Simulation summary

When Pd on Al's site in α-Al2O3 in R-3c (charge -2, spin 1/2, about C1 symmetry, nucleus: O with 3 Al at 1.78 to 1.89 Å and 1 Pd at 2.07 Å, 2.07 Å from the atom with the most spin) is calculated with r²SCAN on HSE06 geometries, the electric quadrupole interaction constant eQV_zz/h of O-17 is 1.49 MHz and the spin density integrated over the atom's Voronoi cell is 0.074 electrons.

When Ti on Hf's site in HfO2 in Pca21 (charge -2, spin 1, about C1 symmetry, nucleus: O with 2 Hf at 2.03 to 2.04 Å and 1 Ti at 2.15 Å, 2.15 Å from the atom with the most spin) is calculated with DD-PBE0 on HSE06 geometries (remark: the electron may be partly the host's own; the sign means little, as η is near 1), the electric quadrupole interaction constant eQV_zz/h of O-17 is 1.22 MHz.

When Os on Ti's site in rutile TiO2 in P42/mnm (charge -1, spin 1/2, about C2h symmetry, nucleus: O with 3 Ti at 1.92 to 2.03 Å, 4.09 Å from the atom with the most spin, mean of 4 alike) is calculated with DD-PBE0 on HSE06 geometries (remark: the sign means little, as η is near 1), the electric quadrupole interaction constant eQV_zz/h of O-17 is 1.44 MHz.

We ran r²SCAN on HSE06 geometries on the Sn–Sn complex (Sn(Si)–Sn(Si)) in alpha-quartz O2Si (charge -1, spin 1/2, about C1 symmetry, nucleus: O with 1 Si at 1.59 Å and 1 Sn at 1.95 Å, 3.57 Å from the atom with the most spin) (remark: a lower, rearranged state exists) and found that its electric quadrupole interaction constant eQV_zz/h of O-17 is -4.93 MHz and its spin density integrated over the atom's Voronoi cell is 0.061 electrons.

When the Cl–La complex (Cl(O)–La(Zr)) in monoclinic O2Zr (charge -1, spin 1/2, on the O site with 3 Zr at a mean 2.09 Å, about C1 symmetry, nucleus: O with 4 Zr at 2.13 to 2.23 Å, 2.13 Å from the atom with the most spin) is calculated with r²SCAN on HSE06 geometries, the electric quadrupole interaction constant eQV_zz/h of O-17 is -1.06 MHz and the spin density integrated over the atom's Voronoi cell is 0.038 electrons.

We ran r²SCAN on HSE06 geometries on the Ca–Ge complex (Ca(Y)–Ge(Y)) in C-type O3Y2 (charge +2, spin 1, on the Y site with 6 O at a mean 2.28 Å and the Y site with 6 O at a mean 2.28 Å, about C1 symmetry, nucleus: O with 1 Ge at 1.78 Å, 2 Y at 2.46 to 2.64 Å and 1 Ca at 2.68 Å, 3.08 Å from the atom with the most spin) and found that its electric quadrupole interaction constant eQV_zz/h of O-17 is -5.82 MHz and its spin density integrated over the atom's Voronoi cell is 0.083 electrons.

We ran r²SCAN on HSE06 geometries on the Mg–N complex (Mg(In)–N(O)) in bixbyite In2O3 (charge +2, spin 1, on the In site with 6 O at a mean 2.19 Å, about C1 symmetry, nucleus: O with 1 N at 1.26 Å and 1 Mg at 2.16 Å, 1.26 Å from the atom with the most spin) and found that its electric quadrupole interaction constant eQV_zz/h of O-17 is -7.61 MHz and its spin density integrated over the atom's Voronoi cell is 0.558 electrons.

When Mn on Ti's site in tetragonal SrTiO3 in I4/mcm (charge -2, spin 5/2, about Ci symmetry, nucleus: O with 1 Ti at 1.81 Å, 1 Mn at 2.08 Å and 4 Sr at 2.66 to 2.85 Å, 2.08 Å from the atom with the most spin, mean of 6 alike) is calculated with DD-PBE0 on HSE06 geometries (remark: some of the distortion may be the host's own; the sign means little, as η is near 1), the electric quadrupole interaction constant eQV_zz/h of O-17 is -0.32 MHz.

We ran PBEsol on HSE06 geometries on the F–H complex (F(O)–H(i)) in O4SiZr in I41/amd (charge +1, spin 1/2, about C1 symmetry, nucleus: O with 1 Si at 1.61 Å and 2 Zr at 2.21 to 2.23 Å, 2.21 Å from the atom with the most spin) (remark: this charge is never the stable one; the sign means little, as η is near 1) and found that its electric quadrupole interaction constant eQV_zz/h of O-17 is -2.39 MHz.

When the C–Ga complex (C(O)–Ga(Hf)) in HfO4Zr in Pc (polar orthorhombic phase, Hf and Zr in alternate (001) planes, charge 0, spin 1/2, on the O site with 2 Hf and 1 Zr at a mean 2.11 Å, about C1 symmetry, nucleus: O with 1 Ga at 1.95 Å and 2 Zr at 2.02 to 2.10 Å, 2.96 Å from the atom with the most spin) is calculated with HSE (remark: this charge is never the stable one; the sign means little, as η is near 1), the electric quadrupole interaction constant eQV_zz/h of O-17 is 1.60 MHz and the η_EFG is 0.99.

We ran r²SCAN on HSE06 geometries on the N–N complex (N(O)–N(O)) in HfO4Si in I41/amd (charge -1, spin 1/2, about C1 symmetry, nucleus: O with 1 Si at 1.62 Å and 2 Hf at 2.18 to 2.23 Å, 2.85 Å from the atom with the most spin) (remark: this charge is never the stable one; the sign means little, as η is near 1) and found that its electric quadrupole interaction constant eQV_zz/h of O-17 is 2.47 MHz.

When a Mg-for-Ge substitution (Mg(Ge)) in hexagonal GeO2 (charge -1, spin 1/2, about C2 symmetry, nucleus: O with 2 Ge at 1.74 to 1.75 Å, 2.93 Å from the atom with the most spin, mean of 2 alike) is calculated with r²SCAN on HSE06 geometries, the electric quadrupole interaction constant eQV_zz/h of O-17 is -7.43 MHz and the spin density integrated over the atom's Voronoi cell is 0.022 electrons.

We ran r²SCAN on HSE06 geometries on Co on Mg's site in MgO in Fm-3m (charge +2, spin 1/2, about D3d symmetry, nucleus: O with 6 Mg at 2.09 to 2.12 Å, 3.62 Å from the atom with the most spin, mean of 6 alike) and found that its electric quadrupole interaction constant eQV_zz/h of O-17 is -0.05 MHz and its spin density integrated over the atom's Voronoi cell is 0.002 electrons.

We ran r²SCAN on HSE06 geometries on the Ca–Ge complex (Ca(Ga)–Ge(Ga)) in beta-Ga2O3 in C2/m (charge +1, spin 1/2, on the Ga site with 4 O at a mean 1.84 Å and the Ga site with 6 O at a mean 2.00 Å, about C1 symmetry, nucleus: O with 2 Ga at 1.91 to 2.07 Å and 1 Ca at 2.31 Å, with the most spin) and found that its electric quadrupole interaction constant eQV_zz/h of O-17 is -11.6 MHz and its spin density integrated over the atom's Voronoi cell is 0.723 electrons.

We ran r²SCAN on HSE06 geometries on the Ge–vacancy complex (Ge(La)–V(La)) in hexagonal La2O3 (charge -1, spin 1/2, about C1 symmetry, nucleus: O with 1 Ge at 1.76 Å and 3 La at 2.56 to 2.95 Å, 2.66 Å from the atom with the most spin) (remark: this charge is never the stable one) and found that its electric quadrupole interaction constant eQV_zz/h of O-17 is -5.30 MHz and its spin density integrated over the atom's Voronoi cell is 0.104 electrons.